DFT results

HSE gives a Si vacancy near the interface of SiO2 on Si(001) under 1.5% biaxial tension (7.6 Å into the Si from interface 1, at a site bonded to 4 Si) (remark: one site in one model) a net spin moment of the cell at charge 0 of 0.00 μB and a d(Si–Si), shortest across the vacancy in the 0 charge state of 2.87 Å.

r2SCAN+rVV10//rev-vdW-DF2 predicts that the dissociation of adsorbed CN into C and N adatoms on Ir(111) with 3.9 preadsorbed C atoms per nm² (1.03 nm² cell) (remark: not checked against measurements; the search may have missed a lower arrangement of the layer) has a reaction energy relative to isolated adsorbed species, without coadsorbate interactions of 0.46 eV.

ωB97M-V//PBE0-D3(BJ) gives gaseous Ru(guan)3 (guan: N,N'-diisopropyl-2-dimethylamidoguanidinato) a ground-state spin multiplicity of 2.

PBEsol ΔSCF on HSE06 geometries gives a Zn atom (bonded to 3 O at 1.97 to 2.09 Å and 1 C at 2.04 Å; bonded to the added C; 3.8 Å into the amorphous InGaZn4O7 from the interface) at C on O's site with added H (charge 0; spin moment 1 μB; 1.4 Å into the amorphous InGaZn4O7 from the interface) in a stack of all-amorphous Al2O3-on-InGaZn4O7 stack (remark: atoms' shifts narrowly missed their lab check; one small model of the interface; includes a wider rearrangement of the stack; a lower structure may be missing) a Zn 2p initial-state shift with respect to the average binding energy in the interior of the amorphous InGaZn4O7 without the defect of 0.31 eV and a Zn 2p final-state shift, referenced to the mean peak position in the interior of the pristine amorphous InGaZn4O7 of -0.41 eV.